DFT results

Crystal, Symmetry, Case, Functional, Remark, Surface energy [J/m2]
(0001) trigonal Cs2TaBr6 surface, P-3m1, 6.3 Å thick film, PBEsol, -, 0.04
Ti2Cu3Al, Cmmm, "(010) surface, 12.7 Å film", EAM (force field), -, 1.59
(101) tetragonal HfTi2Al4 surface, I4/mmm, 4.1 Å thick film, HSE06, doubtful: it includes the strain energy of another functional's geometry, 1.91
Zr6MoRh, I4/mmm, "(100) surface, 11.6 Å film", r2SCAN, -, 1.66
(100) tetragonal Ga2Sn2Bi surface, I4/mmm, 7.7 Å thick film, PBEsol, -, 0.48
(10-10) beta-HCoO2 surface, -, 6.6 Å thick film, PBEsol, -, 2.31
(010) monoclinic CdZnS2 surface, Cm, 7.9 Å thick film, PBEsol+D3, doubtful: it includes the strain energy of another functional's geometry, 0.68
(11-20) rhombohedral MgHg2ZnTe4 surface, R3m, 9.0 Å thick film, PBEsol, -, 0.22